First-principles data

We ran r2SCAN with spin-orbit coupling on Sb2 Si1 Te4 in R3̄m and found that its signed inversion gap at the r2SCAN level (positive if normal, negative if inverted) is -0.33 eV. When Cd1 In4 P4 Se1 in I4̄ is calculated with r2SCAN with spin-orbit coupling, the signed inversion gap at the r2SCAN level (positive if normal, negative if inverted) is 0.93 eV. When Ge2SiAs3 in C2/m is calculated with r2SCAN with spin-orbit coupling, the signed inversion gap at the r2SCAN level (positive if normal, negative if inverted) is 1.15 eV. We ran r2SCAN with spin-orbit coupling on Ga8BiAs7 in F-43m and found that its signed inversion gap at the r2SCAN level (positive if normal, negative if inverted) is 0.01 eV. We ran r2SCAN with spin-orbit coupling on Sb10 Te3 in R3̄m and found that its signed inversion gap at the r2SCAN level (positive if normal, negative if inverted) is -0.93 eV. When Mo3Al8 in C2/m is calculated with r2SCAN with spin-orbit coupling, the signed inversion gap at the r2SCAN level (positive if normal, negative if inverted) is 0.10 eV. When Al2 Sn1 Te1 in I4̄2d is calculated with r2SCAN with spin-orbit coupling, the signed inversion gap at the r2SCAN level (positive if normal, negative if inverted) is 1.28 eV.